| crystal | symmetry | system | method | remark | result |
|---|---|---|---|---|---|
| Hf2CoN2 | I4/mmm | - | DFT-PBEsol | - | elastic constant C33 553.2 GPa; elastic constant C44 116.5 GPa; Poisson's ratio (Hill average) 0.251; longitudinal speed of sound in a polycrystal 6.088 km/s; transverse speed of sound in a polycrystal 3.509 km/s; elastic Debye temperature 515.3 K |
| La3Pd2Ag | R-3c | La_Ag[0], 24-atom cell, from the pure elements | rev-vdW-DF2 | doubtful: it includes the strain energy of another functional's geometry | formation energy 1.2 eV |
| CrMoAs2(010) slab | Pmc2_1 | 6.2 Å film | DFT (LDA) | doubtful: it includes the strain energy of another functional's geometry | surface energy 2.5 J/m² |
| CaPd2Sb | Pnma | Ta_Ca, 1 in 8 | r2SCAN+SOC | doubtful: it includes the strain energy of another functional's geometry | substitution energy 3.1 eV |
| zinc-blende gallium phosphide | - | Ru_Ga, 1 in 27 | PBEsol+DMFT | - | largest lasting moment of a d shell in the paramagnet 0.207 μB; largest instantaneous moment of a d shell 1.411 μB |
| Rb2CuAuCl6(100) slab | I4/mmm | 14.0 Å film | N12-SX | - | electron affinity 4.7 eV |
| LaSn(001) slab | Cmcm | 13.2 Å film | DFT-PBEsol | - | density of states within about 0.2 eV of the Fermi level 0.860 states/eV per atom |
| Ba5Al5Sn | P-6m2 | - | WC | doubtful | density of states within about 0.4 eV of the Fermi level 0.447 states/eV per atom |
| Cu3Al2 | R-3m | (10-11) surface, 9.3 Å film | r2SCAN-L | doubtful | density of states within about 0.2 eV of the Fermi level 0.320 states/eV per atom |
| Mg2Ag3PdZn2 | Fmmm | - | DFT-PBEsol | - | formation energy -0.3 eV per atom |
| AlBN2(11-20) slab | R3m | 5.7 Å film | sX-LDA | - | ionization potential 6.1 eV |
| KTlTe2 | I4/mcm | - | PET-OMat-S (machine-learned potential) | - | shear modulus (Hill average) 3.17 GPa; Young's modulus (Hill average) 8.89 GPa; elastic constant C11 22.68 GPa; elastic constant C12 11.97 GPa; elastic constant C13 8.10 GPa; elastic constant C33 35.13 GPa |